Simulation summary

Compound & Space group & System & Method & Remark & Distance from the Mn atom to its nearest neighbour, F (charge +1) [Å] & Displacement of the Mn atom from the lattice site (charge +1) [Å] & Distance from the Mn atom to its nearest neighbour, F (charge 0) [Å] & Displacement of the Mn atom from the lattice site (charge 0) [Å] & Distance from the Mn atom to its nearest neighbour, F (charge -1) [Å] & Displacement of the Mn atom from the lattice site (charge -1) [Å] \\
\hline
α-AlF3 & R-3c & Mn on Al's site & DFT-HSE06 & this charge state isn't settled & 1.79 & 0.00 & 1.84 & 0.00 & 2.03 & 0.00 \\